According to MACE-MPA-0 (machine-learned potential), SiGeN2O (space group Cc) has an alloy formation enthalpy from the Cmc21 parent compounds Ge2N2O and Si2N2O of 0.964 meV per atom.
According to PBE, SiGe3N4O2 (space group P1) has an alloy formation enthalpy from the Cmc21 parent compounds Ge2N2O and Si2N2O of 2.482 meV per atom.